Computed values

1. Li$_2$PtH$_4$ (space group I4/mmm, No. 139), neutral lithium monovacancy (VLi), supercell of 28 atoms: DFT (r2SCAN) net spin magnetisation per cell 1 Bohr magnetons, maximum spin magnetic moment on a single atom 0.179 Bohr magnetons